{"compound": "2H-MoS2", "space_group": "P63/mmc", "system": "O on S's site next to P on S's site, 2H polytype, at the measured lattice, charge -1, C3v symmetry", "method": "r²SCAN", "average distance between the defect O atom and 3 neighboring Mo atoms [Å]": 2.062, "average distance between the defect P atom and 3 neighboring Mo atoms [Å]": 2.436, "total magnetic moment (spin contribution) [Bohr magnetons]": 0}